DFT results

Within r2SCAN+D3(BJ), GaBiS [C2/m] is found to have an average of the 4 shortest interatomic distances from the Ga site of 2.465 Å.